Simulation summary

| Crystal | Symmetry | Functional | Remark | Formation energy from the elements [eV/atom] |
|---|---|---|---|---|
| Co4Ni5In | P4/mmm | HSE | doubtful: the cell isn't fully relaxed | -0.08 |